r2SCAN meta-GGA run on AlN [P63mc], ordered alloy with C on 1 of 8 N sites, wurtzite structure, neutral Al8N7C cell of symmetry Cm, in tension along [0001], other stresses relaxed (remark: the cell distorts with no load, and only one orientation of that was followed; past the peak, where the crystal may have given way) finished: distance between the Al-C neighbours that the load stretches most (at 3.4% tensile strain) = 1.969 Å